DFT results

Within MS-B86bl, the (11-20) BaZnGe surface (P63/mmc, #194) (8.8 Å film) is found to have an E_vac − E_VBM of 2.81 eV.
Within HSE, an As atom occupying a P lattice site (site 4 of 4) in In2GaP3 (Pmm2, #25) (1 in 12) is found to have a calculated widest DOS gap near the Fermi level EF of 1.514 eV and a calculated gap between the highest occupied and lowest unoccupied levels of 1.514 eV.
Sb substituting for Te (site 2 of 5) in Cd3Hg2Te5 (Cm) (1 in 15) was studied in r²SCAN, where its calculated widest DOS gap near the Fermi level EF equals 0.423 eV and its calculated gap between the highest occupied and lowest unoccupied levels equals 0.000 eV.
Within GGA-PBEsol, a freestanding sheet of InGa2Te3 is found to have an E_vac − E_VBM of 5.04 eV.
Within BEEF-vdW, Sc4Hf4Co3IrCu4 (P-43m, #215) is found to have a calculated Eg of 0.00 eV.
A Br atom occupying a Se lattice site in HfZr2S4Se2 (P-3m1, #164) (1 in 8) was studied in v2-sregTM, where its calculated gap between the highest occupied and lowest unoccupied levels equals 0.000 eV.
A Cd atom occupying an In lattice site in Ti2InN MAX phase (1 in 8) was studied in HSE12s, where its N(E) within ~0.4 eV of EF equals 0.405 states/eV per atom.
Within r²SCAN+D3(BJ), In2AsBi (I-42d, #122) is found to have a calculated Eg of 0.00 eV.